Relaxed structures from a DFT study of the reaction MoO2Cl2* → MoO2Cl* + Cl* on Si-terminated Mo3Si(110) precovered with 3.7 N(CH3)2 per nm²

They can include metastable forms and reference structures, such as a clean host or a free molecule. Learned potentials proposed many of the starting structures, and made any amorphous part.

A slab (C10H30Mo48N5Si24), relaxed in rev-vdW-DF2 with the first 32 atoms held:
117
Lattice="11.9807 0 0 -3.9936 11.2955 0 0 0 25" pbc="T T F"
Si 5.99 0 6
Si 9.984 1.412 6
Si 1.997 2.824 6
Si 5.99 4.236 6
Si -1.997 5.648 6
Si 1.997 7.06 6
Si 5.99 8.472 6
Si -1.997 9.884 6
Mo 0.499 0.706 6.865
Mo 3.494 0.706 6.865
Mo -0.499 3.53 6.865
Mo 8.486 3.53 6.865
Mo 4.493 6.354 6.865
Mo 7.488 6.354 6.865
Mo 0.499 9.178 6.865
Mo 3.494 9.178 6.865
Mo 7.987 0.706 7.729
Mo 5.99 2.118 7.729
Mo 3.994 3.53 7.729
Mo 1.997 4.942 7.729
Mo 0 6.354 7.729
Mo -1.997 7.766 7.729
Mo 7.987 9.178 7.729
Mo 5.99 10.589 7.729
Mo 1.498 2.118 8.594
Mo 10.483 2.118 8.594
Mo 6.489 4.942 8.594
Mo 9.485 4.942 8.594
Mo 2.496 7.766 8.594
Mo 5.491 7.766 8.594
Mo -1.498 10.589 8.594
Mo 1.498 10.589 8.594
Si 11.977 0.004 9.446
Si 3.988 1.423 9.443
Si -0.004 4.224 9.446
Si 3.994 5.646 9.424
Si 7.983 7.054 9.436
Si -0.011 8.475 9.435
Si 3.985 9.889 9.416
Si 7.997 2.83 9.451
Mo 9.428 0.636 10.341
Mo 6.533 0.816 10.307
Mo 5.456 3.454 10.334
Mo 2.534 3.607 10.34
Mo 1.417 6.291 10.3
Mo -1.435 6.416 10.335
Mo -2.559 9.11 10.342
Mo 6.543 9.253 10.304
Mo 7.999 4.94 11.149
Mo 3.988 7.764 11.119
Mo 1.979 9.194 11.125
Mo -0.012 10.614 11.121
Mo 1.969 0.696 11.16
Mo -0.019 2.107 11.17
Mo 9.987 3.536 11.161
Mo 5.993 6.334 11.159
Mo 3.574 5.097 12.012
Mo 8.402 7.634 12.03
Mo 4.363 10.454 12.001
Mo 4.384 2.037 12.088
Mo 0.442 4.819 12.126
Mo -0.433 7.919 12.075
Mo 7.531 10.658 12.146
Mo 7.612 2.263 12.161
Si 6.038 0.108 12.646
Si 1.947 7.009 12.65
Si 1.989 2.868 12.739
Si 6.03 8.521 12.664
Si -2.036 9.874 12.75
Si 9.925 1.345 12.754
Si 5.91 4.148 12.768
Si -1.893 5.733 12.774
N -0.702 5.117 14.138
N 10.664 0.333 14.152
N 3.027 2.544 14.227
N 6.893 3.393 14.172
N -1.254 9.068 14.224
H 10.543 3.14 14.266
H 8.263 5.011 14.259
H 0.503 10.244 14.334
H 2.599 0.502 14.443
H 0.466 1.404 14.364
H 3.406 4.624 14.526
H 4.799 10.653 14.486
H 5.523 1.871 14.71
H -0.018 7.046 14.654
H 8.964 7.949 14.652
C -0.91 3.876 14.883
C 7.752 4.312 14.932
C -0.21 0.803 14.981
C -0.127 9.624 14.985
C 5.715 10.941 15.031
C 2.888 1.357 15.066
C 3.224 3.704 15.108
C -0.117 6.056 15.103
C 6.327 2.462 15.159
H 0.07 3.467 15.175
C -2.234 8.519 15.178
H 0.89 5.71 15.395
H 0.498 8.811 15.392
H 6.164 10.02 15.441
H -3.65 11.232 15.38
H 7.116 1.768 15.499
H 8.494 3.736 15.504
H 3.846 1.132 15.562
H 7.142 4.899 15.646
H 2.324 3.87 15.732
H -2.724 9.336 15.742
H 11.412 1.405 15.838
H 4.079 3.545 15.779
H 10.491 4.062 15.807
H -0.482 10.229 15.838
H 9.411 0.312 15.863
H 2.134 1.505 15.862
H -1.743 7.857 15.904
H 5.95 3.008 16.044
H -0.742 6.107 16.014
